Computed values

- rock salt strontium telluride, +1.6% biaxial strain in the (001) plane, other dimensions held: PET-OMat-S (machine-learned potential) total energy per atom referenced to zero strain 5.010 meV per atom, mean biaxial stress (tension positive) 1.248 GPa
- B2NP in Cm, #8, -1.5% uniaxial strain along [010]: GFN1-xTB (tight binding) total energy per atom referenced to zero strain 3.344 meV per atom, applied uniaxial stress (σ > 0 for tension) -7.541 GPa